compound	space group	system	theory	remark	result
RuAl (ruthenium aluminide)	Pm3̄m	Rh solute, chemical potentials bounded by the elemental phases or spontaneous vacancy formation, competing compounds not considered	PBEsol on r2SCAN geometries	the same calculation in r2SCAN missed its lab check	equilibrium activation energy of diffusion by Ru vacancies, from its most stable site (Ru-rich) 4.08 eV; equilibrium activation energy of diffusion by Ru vacancies, from its most stable site (Al-rich) 2.83 eV
Ru₂Al₃	I4/mmm	Ni solute, chemical potentials bounded by the elemental phases or spontaneous vacancy formation, competing compounds not considered	PBEsol on r2SCAN geometries	the same calculation in r2SCAN missed its lab check; this route is in doubt	equilibrium activation energy of diffusion by Ru vacancies, from its most stable site (Ru-rich) 5.48 eV; equilibrium activation energy of diffusion by Al vacancies, from its most stable site (Ru-rich) 3.03 eV; equilibrium activation energy of diffusion by Ru vacancies, from its most stable site (Al-rich) 3.80 eV; equilibrium activation energy of diffusion by Al vacancies, from its most stable site (Al-rich) 6.94 eV
RuSi (ruthenium monosilicide)	Pm3̄m	V solute, chemical potentials bounded by the elemental phases or spontaneous vacancy formation, competing compounds not considered	optB86b-vdW on r2SCAN geometries	the same calculation in r2SCAN missed its lab check; the lone guest isn't fully relaxed; this route is in doubt	equilibrium activation energy of diffusion by Ru vacancies, from its most stable site (Ru-rich) 4.96 eV; equilibrium activation energy of diffusion by Ru vacancies, from its most stable site (Si-rich) 3.92 eV
RuTi	Pm3̄m	Sc solute, chemical potentials bounded by the elemental phases or spontaneous vacancy formation, competing compounds not considered	RPBE on r2SCAN geometries	the same calculation in r2SCAN missed its lab check; may not be converged with the cell's size; this route is in doubt	equilibrium activation energy of diffusion by Ru vacancies, from its most stable site (Ru-rich) 9.82 eV; equilibrium activation energy of diffusion by Ru vacancies, from its most stable site (Ti-rich) 5.38 eV